DFT results

| compound | space group | theory | remark | ΔE_mix vs. Pnnm PbSe2 and Pnnm PbS2 [meV atom⁻¹] |
|---|---|---|---|---|
| PbSeS | Pmn21, #31 | PET-OMat-S (machine-learned potential) | doubtful: the cell and its end members may not have kept one structure | 10.57 |